Computed values

1. Nb4VC5 (space group R-3m), +2% biaxial strain in (11-20), no Poisson relaxation: PBEsol mean nearest-neighbor separation 2.206 Å, smallest first-neighbour distance of niobium 2.229 Å, longest center-to-vertex distance in the Nb coordination polyhedron 2.265 Å
2. In2Al2PBi3 (space group Pmm2), under +1.5% shear between [001] and [100]: PBEsol mean nearest-neighbor separation 2.617 Å, smallest first-neighbour distance of bismuth 2.727 Å, longest center-to-vertex distance in the Bi coordination polyhedron 2.879 Å